{"compound": "WMo3C2", "space_group": "P2", "method": "PBEsol+DMFT", "largest screened d-shell local moment in the paramagnetic phase [μB]": 0.092, "highest instantaneous on-site magnetic moment of the d electrons [μB]": 1.746}
{"compound": "AgNbSe3", "space_group": "Cmcm, No. 63", "method": "PBEsol+DMFT", "largest screened d-shell local moment in the paramagnetic phase [μB]": 0.000, "highest instantaneous on-site magnetic moment of the d electrons [μB]": 1.676, "mass enhancement m*/m": 1.045}